First-principles data

shorted FeCAP made of (001)-oriented Pca21 HfO2 and Pt(111) electrodes, MFM stack with abrupt interfaces, single-domain FE of 8 cation layers, FCC platinum strained to the FE lattice, P counted from nonpolar cubic fluorite | TASK on r2SCAN+rVV10 geometries (remark: the same calculation in HSE06 missed its lab check; the electrode is strained by up to 6.2%; an electrode reconstructed) | hole barrier (interface that the polarization points toward): 1.70 eV